Simulation summary

Crystal & System & Method & Remark & Result \\
\hline
m-hafnium oxide & substitutional N on the O site, on the O site with 3 Hf neighbours at a mean 2.08 Å, net spin 1 μB at charge +2 and 0 μB at charge +1, in a metastable form at charge +1 & DD-r2SCAN & it has rearranged away from the named sites; one charge is never the lowest (negative U); the host also self-traps holes; such barriers missed their lab check, and real ones can be far lower & Marcus capture barrier (hole capture at charge +1) 0.17 eV \\
c-silicon & substitutional B atom next to an interstitial Ni atom, net spin 1 μB at charge 0 and 0 μB at charge -1 & DFT-HSE06 & such barriers missed their lab check, and real ones can be far lower & Marcus capture barrier (hole capture at charge -1) 0.28 eV \\